Calculated properties

tetragonal ZrHfO₄ in I4₁md, tetragonal, Ta replacing Hf, 1 in 4 by r2SCAN+D3(BJ)-ATM => calculated widest gap near the Fermi level 4.005 eV, calculated gap between filled and empty levels 0.169 eV
TlF, (010) film, about 9 Å thick, with K for the outermost Tl by rMGGAC => calculated band gap 3.79 eV
tetragonal VHfTi₈Ge₆ in I4̄2m, tetragonal by GGA-PBEsol => volume 15.7 Å³ per atom
monoclinic FeRu₂TiC in C2/m, monoclinic by GGA-PBEsol => density of states within about 0.4 eV of the Fermi level 0.469 states/eV per atom
PdIrNb₂, (110)-oriented film, about 8 Å thick, with Ti for the outermost Nb by GGA-PBEsol => mean distance to the nearest neighbour 2.634 Å, height between the outermost atoms 6.023 Å, distance from a replaced site to the nearest atom of the rest of the film 2.528 Å
(112̄0) trigonal Ga₃NPSb surface in P3m1, trigonal, 5.6 Å film by PET-MAD-S 1.6 (machine-learned potential) => surface energy 0.38 J/m²
(101) tetragonal Al₅Sc₄Mg surface in P4/mmm, tetragonal, 9.3 Å film by PET-OMAD-S (machine-learned potential) => surface energy 1.44 J/m²
(112̄0) rhombohedral LaOH surface in R3̄m, rhombohedral, 8.0 Å film by GGA-PBEsol => calculated smallest direct gap 2.821 eV